AuCdTi$_4$ (Pmmn, orthorhombic) | DFT-LDA (remark: doubtful: it includes the strain energy of another functional's geometry) | formation energy per atom -0.22 eV/atom